Simulation summary

freestanding HfO<sub>2</sub> membrane with (001) faces and 6 cation layers, derived from the antipolar orthorhombic Pbca polymorph, H<sub>2</sub>O adsorbed on both surfaces at 2 per 52 Å² each, indexed to lattice parameters 10.0, 5.2 and 5.0 Å; r2SCAN+rVV10 (remark: not checked against measurements; sensitive to the arrangement of H); magnitude of the vacuum potential step across the slab 0.39 eV; ΔIP vs. bare film (bulk VBM reference, mean of both surfaces) -0.56 eV
unsupported 6-cation-layer (100) slab cleaved from ferroelectric o-ZrO<sub>2</sub> (Pca21), polar axis [001], NH occupying surface O sites at a coverage of 1 per 26 Å² on each face; r2SCAN on r2SCAN+rVV10 geometries (remark: not checked against measurements; sensitive to the arrangement of H); magnitude of the vacuum potential step across the slab 0.00 eV
unsupported 8-cation-layer Hf<sub>0.5</sub>Zr<sub>0.5</sub>O<sub>2</sub> (112) slab cleaved from the tetragonal P42/nmc phase, indexed with a = 3.6 Å, b = 3.6 Å, c = 5.2 Å, alternating Hf/Zr layers, coverage of 1 HF per 37 Å² surface cell on each side; LDA on r2SCAN+rVV10 geometries (remark: not checked against measurements; it may have no barrier to the lower form; sensitive to the arrangement of H; only metastable); magnitude of the vacuum potential step across the slab 0.10 eV